First-principles data

- 4H-SiC, substitutional boron on the carbon site neighboring substitutional gallium on the silicon site, 4H polytype, charge -1, spin 1/2, on the hexagonal site of Si and the quasi-cubic site of C, about Cs symmetry, nucleus: C with 3 Si at 1.85 Å and 1 Ga at 1.98 Å, 3.31 Å from the atom with the most spin: HSE06 hybrid DFT principal ¹³C hyperfine value (smallest in size) 3.17 MHz, principal ¹³C hyperfine value (middle in size) 3.56 MHz, principal ¹³C hyperfine value (largest in size) 15.2 MHz, core-polarization part of the isotropic ¹³C hyperfine coupling -3.86 MHz
- reaction MoO(acac)2(OH)* → MoO2(acac)2* + H* on Mo(321), acac: acetylacetonate: r2SCAN+rVV10//rev-vdW-DF2 (remark: this method puts whole depositions too far uphill) reaction energy (each species adsorbed separately) -0.25 eV
- a-Al₂O₃/a-InGa₃Zn₂O₈ stack, O atom (bonded to 3 Al at 1.74 to 1.89 Å; 2.5 Å from the defect's centre; 5.1 Å into the amorphous Al2O3 from the interface) at an O vacancy (charge 0; 5.2 Å into the amorphous Al2O3 from the interface) in a stack: HSE06 ΔSCF (remark: atoms' shifts narrowly missed their lab check; one small model of the interface) core-level O 1s binding-energy shift (relative to the mean line inside the amorphous Al2O3 without the defect) -0.75 eV
- bare monoclinic HfO2(-111), ligand transfer O* + Hacnac → O-H* + acnac* (acnac = 4-iminopent-2-en-2-olate), which hands acnac to a top Hf atom (originally bonded to 6 O), 1.31 nm² cell: r2SCAN+rVV10 O-Hf distance at the transition state (a bond that the reaction forms) 2.18 Å, H-O distance at the transition state (a bond that the reaction forms) 1.29 Å, H-N distance at the transition state (a bond that the reaction breaks) 1.23 Å, lower bound on the transition state's imaginary frequency 841 cm-1
- reaction Al(EtCp)(CH3)2* → Al(EtCp)(CH3)* + CH3* on Al/Ru-terminated RuAl(110): harmonic transition-state theory on optB88-vdW//rev-vdW-DF2 (remark: the same calculation in rev-vdW-DF2 missed its lab check on barriers) log10 of the reaction probability per collision from the gas (300 °C) 0.0
- bare GaAs(110), surface Ga atom (bonded to 3 As, and to C of the adsorbate; 0.5 Å below the adsorbate-free surface's top heavy atom) beside intact adsorbed CO, coverage 0.74 per nm²: r2SCAN on r2SCAN+rVV10 geometries Bader charge of Ga (ground state) 0.74 e, Bader charge of Ga (with the core hole, counting its charge) 0.70 e
- S_O near the amorphous HfO₂/WS₂ monolayer heterointerface, 3.0 Å into the amorphous HfO2 from interface 1, at a site bonded to 3 Hf: r2SCAN+rVV10 (remark: one site in one model; includes a wider rearrangement of the stack; not converged with the cell's size; the same calculation in HSE06 missed its lab check) effective correlation energy U (charge +3) -1.47 eV, effective correlation energy U (charge +2) 1.55 eV, effective correlation energy U (charge +1) -1.83 eV
- Ga7AlAs8 (F-43m), Nb on Ga's site, an ordered alloy, on the 4a site with 4 As neighbours at a mean 2.46 Å: HSE06 hybrid DFT emission width at 300 K (electron capture at charge +1) 0.19 eV
- clean Ge(001)-(2×1) surface, band of the antisymmetric C-H stretch of CH3 bonded to Si (2 modes per cell) at the reacting site after the step SiH3CH3(g) → SiH2CH3* + H* (at the two atoms of one dimer (bare Ge and bare Ge)), 2.6 nm² cell: r2SCAN+rVV10 (remark: the product may have lower forms) harmonic wavenumber of the band's lowest mode 3092 cm-1, harmonic wavenumber of the band's highest mode 3101 cm-1
- amorphous In-Ga oxide (In:Ga = 1:1), O atom (neighbours Ga at 1.91 Å (which has 4 O), In at 2.05 Å (4 O), In at 2.19 Å (5 O); 3.4 Å from the defect) at an O vacancy with one H 3.4 Å away (charge 0; as H on metal; the missing O was bonded to 3 In and 1 Ga; the metals nearest to the vacant site are In at 1.6 Å, Ga at 2.2 Å, In at 2.3 Å, In at 3.3 Å and Ga at 3.6 Å): LAK on r2SCAN geometries (remark: not checked against measurements; a learned potential made the glass; this form is never the stable one in HSE06) isotropic ¹⁷O hyperfine coupling -40.0 MHz, principal ¹⁷O hyperfine value (smallest in size) -28.4 MHz, principal ¹⁷O hyperfine value (middle in size) -28.6 MHz, principal ¹⁷O hyperfine value (largest in size) -63.1 MHz
- amorphous InGaZnO₄ surface with 6.9 OH groups per nm², band of the O-H stretch of hydrogen-bonded OH bonded to two Zn (the lower in wavenumber of 2 such; one mode per cell) at the reacting site after the step O-MoO2Cl* + H2O → O-MoO2(OH)* + HCl (earlier: MoO2Cl2 binds at O-H and loses Cl as HCl), 1.2 nm² cell: r2SCAN+rVV10 (remark: not checked against measurements; one small patch, and a learned potential made the glass; the product may have lower forms) infrared intensity (per cell, field normal to the surface) 3.7 km/mol
- β-Si₃N₄(0001) (F: 6.0 nm⁻², NH: 6.0 nm⁻²), etch step (*N)2(*NH)SiF + HF(g) + HF(g) → (*N)(*NH)SiF2 + *NH + HF(g) (HF breaking the Si-N back bond (to *N), with a second HF as the proton's relay), 1.50 nm² cell: r2SCAN+rVV10 (remark: one edge is a state of the slab's back; the product has a lower form) highest occupied level of the slab (after the step, with any gaseous product gone, relative to vacuum) -6.26 eV, lowest unoccupied level of the slab (after the step, with any gaseous product gone, relative to vacuum) -1.64 eV
- sapphire (Al₂O₃), substitutional carbon on the oxygen site neighboring substitutional lanthanum on the aluminum site, charge 0, atom: C with 1 O at 1.71 Å, 3 Al at 1.90 to 1.98 Å and 1 La at 2.19 Å, part of the defect: PBEsol ΔSCF on r2SCAN geometries (remark: such values missed their lab check; less sure, as charge may have moved towards the hole) core-level C 1s binding-energy shift (relative to C on Al's site at charge +1) -8.45 eV
- a Ga vacancy with added H near the interface of Si3N4 on the polar faces of Al0.25Ga0.75N, 3.2 Å into the Al0.25Ga0.75N from interface 1, the metal face, (0001), of Al0.25Ga0.75N against Si3N4: HSE06 hybrid DFT (remark: one site in one model; this method missed its lab check) transition level above valence band of Al0.25Ga0.75N (0/-1) 1.46 eV, transition level above valence band of Al0.25Ga0.75N (-1/-2) 1.93 eV
- H-terminated (111) face of diamond, reaction Cl(g) + H* → HCl(g) (abstraction by a radical) at a surface C atom, 0.88 nm² cell: HSE06-D3(BJ)//r2SCAN+rVV10 (remark: r2SCAN+rVV10 missed its lab check on barriers; its electronic state is in doubt; no saddle was found) activation barrier (from the adsorbed state) 0.68 eV
- chlorinated rutile TiO2(110), with 2.6 terminal Cl and 2.6 bridging Cl per nm², F atom (bonded to Ti of the surface) of reacted F2 (split into 2 × F (on Ti)), coverage 0.87 per nm²: r2SCAN ΔSCF on r2SCAN+rVV10 geometries (remark: its lab check passed, but had no case like this; other products may be lower) core-level F 1s binding energy (from the vacuum level of the adsorbate-free surface, calibrated to one measured line) 690.44 eV
- amorphous Ga-Zn oxide (Ga:Zn = 2:1), Zn atom (bonded to 4 O; 3.13 Å from the defect) at interstitial H (charge -1; as H on metal; nearest metals Ga at 1.6 Å, Ga at 2.7 Å, Zn at 3.0 Å, Zn at 3.0 Å and Ga at 3.1 Å): LAK on r2SCAN geometries (remark: such values missed their lab check; a learned potential made the glass; usually not the lowest form at this charge) quadrupole coupling C_Q of ⁶⁷Zn -22.6 MHz
- amorphous mixed oxide of indium, gallium and zinc in the atomic proportions 1:2:1, Ga atom (bonded to 5 O; 3.97 Å from the defect) at an O vacancy (charge +2; the missing O was bonded to 2 In and 1 Ga; nearest metals Ga at 2.4 Å, In at 2.4 Å, In at 2.4 Å, Zn at 3.0 Å and In at 3.6 Å): r2SCAN meta-GGA (remark: such values missed their lab check; a learned potential made the glass) quadrupole coupling C_Q of ⁷¹Ga -19.6 MHz, field-gradient asymmetry η 0.30
- amorphous In-Zn oxide (In:Zn = 2:1), O atom (neighbours Zn at 1.95 Å (which has 4 O), Zn at 1.99 Å (4 O), In at 2.14 Å (5 O), In at 2.52 Å (6 O); 3.9 Å from the defect) at an O vacancy (charge +2; the missing O was bonded to 4 In; nearest metals In at 2.3 Å, In at 2.4 Å, In at 2.5 Å, In at 2.8 Å and Zn at 3.4 Å): r2SCAN meta-GGA (remark: not checked against measurements; a learned potential made the glass; without the cell's charged background, about 0.2 eV higher per unit of positive charge; with the core hole its sign may differ) initial-state O 1s binding-energy shift (relative to its element's mean in the defect-free film) 0.21 eV, initial-state O 1s binding-energy shift (relative to the same atom without the defect) 0.57 eV
- amorphous mixed oxide of indium, gallium and zinc in the atomic proportions 2:1:3, O atom (bonded to 1 In and 3 Zn; 2.90 Å from the defect) at two interstitial H from a split H2 (charge 0; as one H on metal and a hydroxyl; the metals nearest to either H are Zn at 1.7 Å, Zn at 1.8 Å, Zn at 2.2 Å, In at 2.6 Å and In at 2.8 Å): LAK on r2SCAN geometries (remark: such values missed their lab check; a learned potential made the glass) quadrupole coupling C_Q of ¹⁷O -1.47 MHz
- layered hexagonal (held flat) AlN with Zn on 8.33% of the cation sites and Ti on 8.33% of the cation sites, clamped to the wurtzite phase's (0001) plane at -1% biaxial strain, one quasi-random Al40Zn4Ti4N48 cell: r2SCAN+rVV10 effective coordination number of Al 3.4, mean bond length of Al 1.805 Å, effective coordination number of Zn 3.2, mean bond length of Zn 1.890 Å, effective coordination number of Ti 3.8, mean bond length of Ti 1.873 Å
- amorphous Ga-Zn-O with Ga:Zn = 1:5, Zn atom (with a share of the trapped electrons; neighbours O at 2.00, 2.00 and 2.09 Å; nearest metal Zn at 2.43 Å; 2.25 Å from the defect) at interstitial H (charge -1; as a hydroxyl; nearest metals Zn at 2.2 Å, Zn at 2.4 Å, Zn at 2.4 Å, Zn at 2.4 Å and Zn at 2.8 Å): HSE06 ΔSCF on r2SCAN geometries (remark: not checked against measurements; a learned potential made the glass; it may ionize in a larger cell; metals trap two of the electrons, and in HSE06 such forms are almost never as stable as charge +1; includes a lasting rearrangement of the glass; without the cell's charged background, about 0.2 eV higher per unit of positive charge) core-level Zn 2p binding-energy shift (relative to its element's mean in the defect-free film) -0.70 eV
- isolated Ta atom on the clean (101̄0) surface of wurtzite-phase ZnO, including any reaction with the surface: DFT (PBEsol) (remark: the same calculation in r2SCAN+rVV10 missed its lab check; may include a change of the surface itself; it reacts with the surface, and a lower structure may well be missing) binding energy against the free atom (positive if bound) 9.45 eV
- CaTiO₃ perovskite with 2 In on Ti sites and 1 oxygen vacancy per 8 f.u., lowest arrangement found, stress-free, space group P1, pseudocubic axes a ≤ b ≤ c, single domain at 0 K and fixed strain: DFT (PBEsol) (remark: the same calculation in r2SCAN+rVV10 missed its lab check; the cell is polar, so this may be a frozen ferroelectric's response; r2SCAN+rVV10 overestimates undoped CaTiO3's permittivity) mean static permittivity 62.4, static permittivity along a 70.7, static permittivity along b 67.7, static permittivity along c 48.8
- HCl adsorbed on Si-terminated TaSi₂(101̄2) precovered with 5.2 Cl per nm², 1.53 nm² cell: rev-vdW-DF2 net Bader charge on the adsorbate -0.02 e, work function change on adsorption 0.06 eV, highest harmonic wavenumber of the adsorbate 2528 cm-1
- Sc(MeCp)3 adsorbed on Al/Sc-terminated Al3Sc(111) precovered with 6.9 CH3 per nm², 2.03 nm² cell: optB88-vdW//rev-vdW-DF2 (remark: the same calculation in rev-vdW-DF2 missed its lab check on clean surfaces; it binds differently on the clean surface) change in adsorption energy from the clean surface (positive if weaker) 0.90 eV
- CH2C(CH2)N adsorbed on Al/Cu-terminated η2-CuAl(001) (axes b < c < a): rev-vdW-DF2 shortest bond from adsorbate C to surface Al 2.04 Å, shortest bond from adsorbate N to surface Al 1.84 Å, shortest bond from adsorbate N to surface Cu 2.04 Å, C-H bond length within the adsorbate 1.10 Å, longest C-C bond length within the adsorbate 1.47 Å, C-N bond length within the adsorbate 1.33 Å
- amorphous In-Ga-O with In:Ga = 2:1, O atom (bonded to 4 In; 3.52 Å from the defect) at an O vacancy (charge 0; the missing O was bonded to 2 In and 1 Ga; nearest metals In at 1.6 Å, Ga at 1.7 Å, In at 2.6 Å, In at 3.3 Å and In at 3.6 Å): r2SCAN meta-GGA (remark: not checked against measurements; a learned potential made the glass; with the core hole its sign may differ) initial-state O 1s binding-energy shift (relative to its element's mean in the defect-free film) -0.43 eV, initial-state O 1s binding-energy shift (relative to the same atom without the defect) -0.02 eV
- the aqueous cleavage of the Si-O bond of Si(OH)3-OSO2OH (a cluster model of SiO2 in sulfuric acid) by water (helped by NH3), 3 further explicit waters, etchant at 1 mol/L, associative path: ωB97M-V/SMD//B3LYP-D4 (remark: this method missed its lab check) gas-phase electronic part of the Gibbs energy barrier at 25 °C 95.5 kJ/mol, continuum solvation part of the Gibbs energy barrier at 25 °C -62.6 kJ/mol, zero-point part of the Gibbs energy barrier at 25 °C -1.2 kJ/mol, thermal enthalpy part of the Gibbs energy barrier at 25 °C -3.5 kJ/mol, entropic (-TΔS) part of the Gibbs energy barrier at 25 °C 5.8 kJ/mol
- O vacancy in a-Ga₂O₃, 180-atom sample no. 6: HISS + transition-state theory with r2SCAN prefactors (remark: a learned potential made the glass; not checked against measurements; corrected for the glass's own relaxation) log10 of the defect's diffusivity in cm²/s (charge +2, at 100 °C) -28.1
- low quartz (SiO₂), substitutional carbon on the oxygen site neighboring substitutional fluorine on the oxygen site, net spin 0 μB at charge +3 and 1 μB at charge +2: HISS (remark: one charge is never the lowest (negative U); the pair isn't bound at some charges; an unsure charge correction; such barriers missed their lab check, and real ones can be far lower) classical capture barrier from the configuration-coordinate curves (hole capture at charge +2) 0.00 eV, Marcus capture barrier (hole capture at charge +2) 0.00 eV
- gas-phase dissociative ionization e⁻ + Sn(OH)(iPr-amd) → Sn(iPr-amd)⁺ + OH + 2 e⁻, iPr-amd: N,N'-diisopropylacetamidinato: B2GP-PLYP-D3(BJ)//ωB97X-D3(BJ) (remark: not checked against measurements) thermochemical threshold energy at 0 K 9.36 eV